formula	case	method	result
fourth transition state for breaking the Zr-O bond of Zr(OH)3-OZr(OH)3 by HF2⁻ in water, with Zr(OH)3-OZr(OH)3 as a cluster model of ZrO2	no further explicit waters, etchant at 1 mol/L, a path on which the metal first binds the new group; at this point: Zr-O breaks	B3LYP-D4/C-PCM	Zr-O distance (bond to the leaving group) 3.087 Å; magnitude of the imaginary frequency 125 cm-1
transition state in the aqueous cleavage of the Zr-O bond of ZrF3-OSi(OH)3 (a cluster model of a silicate of Zr) by water	3 further explicit waters, in pure water, hydrolysis; at this point: Zr-O breaks	B3LYP-D4/C-PCM	Zr-O distance (bond to the leaving group) 2.827 Å; magnitude of the imaginary frequency 84 cm-1
IM3 in the aqueous-phase attack of H3PO4 on the Zr-O bond of Zr(OH)F2-OZr(OH)3 (ZrO2 cluster model)	3 further explicit waters, etchant at 1 mol/L, a path on which the metal first binds the new group; at this point: with the bond whole and a new group other than water on the metal	B3LYP-D4/C-PCM	Zr-O distance (bond to the leaving group) 2.158 Å
TS2 for Zr–O bond cleavage in Zr(OH)3-OZr(OH)3 (ZrO2 cluster model) by aqueous HF2⁻	1 further explicit water, etchant at 1 mol/L, a path on which the metal first binds the new group; at this point: Zr-F forms	B3LYP-D4/C-PCM	Zr-O distance (bond to the leaving group) 1.990 Å; magnitude of the imaginary frequency 99 cm-1; Zr-F distance (forming bond) 3.105 Å; angle between the forming bond and the bond to the leaving group 76 degrees